[r2SCAN] F solute at the Σ7(321)[-111] STGB of fcc Rh, energetically preferred site, 0.81 nm² of boundary area per solute atom: shortest F-Rh distance from the solute = 2.26 Å, Bader charge of the F solute = -0.69 e, Voronoi volume of the F solute = 14.6 Å³